{"compound": "WO3", "space_group": "P21/c, no. 14", "system": "Ar interstitial (Ar_i)", "method": "r2SCAN meta-GGA", "remark": "this charge state isn't settled", "Bader charge of the Ar atom in charge state +1 [e]": 0.07}